Computed values

compound & space group & theory & result \\
\hline
rhombohedral HfV₂C₂ & R3̄m & optB86b-vdW & DOS near EF (about ±0.2 eV) 0.446 states/eV per atom \\
trigonal InB₂P₂Sb & P3m1 & PBEsol & elastic tensor component C33 231.1 GPa; elastic tensor component C44 47.41 GPa; VRH Poisson's ratio 0.278; empirically estimated Vickers hardness 7.147 GPa; polycrystalline longitudinal sound velocity 5.575 km/s; transverse wave speed cT in a polycrystalline solid 3.091 km/s \\